Computed values

| Formula | Space group | Case | Functional | Remark | ħω_min of the three Cl normal modes (frozen host) [meV] | Second-lowest of the three local vibrational mode energies of Cl (host atoms fixed) [meV] | Vibrational quantum hν of Cl in a rigid host (stiffest of three modes) [meV] |
|---|---|---|---|---|---|---|---|
| tetragonal ruthenium dioxide | No. 136 | bound Cl–vacancy pair, with the vacancy on the O site,, Cl next to 3 Ru and 5 O | DFT (r2SCAN) | run without spin, though r2SCAN would give the crystal moments | 19 | 54 | 65 |